Simulation summary

Within PBEsol+U, orthorhombic TiVO₄ (space group Cmmm) (biaxially strained by -0.5% in the (010) plane) is found to have a largest single-site spin moment (m_max) of 1.024 μ_B.
Within DFT (PBE), tetragonal LiCu₃ (space group I4/mmm) is found to have an average DOS within approximately ±0.2 eV of the Fermi level of 0.310 states/eV per atom and an average Fermi velocity of 8.880 10⁵ m/s.